Computed values

According to r2SCAN meta-GGA, Co solute at the (10-12)[1-210] symmetrical tilt grain boundary in hcp Ru (replacing Ru at the most open boundary site, coverage of one solute atom per 0.69 nm²) (remark: this method missed its lab check) has a segregation energy relative to a substitutional site in bulk Ru (negative = favorable segregation) of 0.09 eV.